the gas-phase reaction HCl + SiF(OSiH3)3 → HF + SiCl(OSiH3)3, second reactant: a molecular model of a fluoride; surface modeled: silica; ωB97X-D3(BJ); H-F distance (new bond in the first product) 0.93 Å; H-F Mayer bond order (new bond in the first product) 0.97; Si-Cl distance (new bond in the second product) 2.06 Å; Si-Cl Mayer bond order (new bond in the second product) 1.12; Hirshfeld charge on the Si at the reaction site in the second product 0.57 e
transition state for conversion of IrF6 and CH3OH into Ir(CH3O)F5 and HF by homogeneous vapor-phase protonolysis, quartet path; ωB97X-D3(BJ); H-F distance (forming bond) 0.94 Å; H-F Mayer bond order (forming bond) 0.91
TS of the silylation WF6(g) + SiH4(g) → W(SiH3)F5(g) + HF(g), singlet-state reaction; ωB97X-D3(BJ); H-F distance (forming bond) 1.14 Å; H-F Mayer bond order (forming bond) 0.46
the gas-phase reaction HF + cyclo[CH2SiH2CH2SiH2] → CH3SiH2CH2SiH2F, second reactant: a molecular model of a carbosilane ring of two Si; surface modeled: a low-k organosilicate; ωB97X-D3(BJ); H-F distance (broken bond, in the product) 3.79 Å; H-F Mayer bond order (broken bond, in the product) 0.00; H-C distance (new bond in the product) 1.10 Å; H-C Mayer bond order (new bond in the product) 0.93; Si-F distance (new bond in the product) 1.61 Å; Si-F Mayer bond order (new bond in the product) 1.04